Computed values

formula & space group & system & theory & remark & transverse ordinary magnetoresistance Δρ/ρ0 (three-axis mean, B × mean free path = 100 T·nm) [%] & transverse ordinary magnetoresistance Δρ/ρ0 (three-axis mean, B × mean free path = 1000 T·nm) [%] & longitudinal orbital magnetoresistance Δρ/ρ at Bℓ = 100 T nm, averaged over three axes [%] & longitudinal orbital magnetoresistance Δρ/ρ at Bℓ = 1000 T nm, averaged over three axes [%] \\
\hline
orthorhombic ZrRhGe & Pnma & r2SCAN-relaxed structure, b < a < c & LAK + Boltzmann transport with a constant mean free path & not checked against measurements & 0.98 & 28 & 0.39 & 13 \\